DFT results

According to rVV10, V3S5Se [Cm] has a volume per atom of 18.0 Å³ per atom.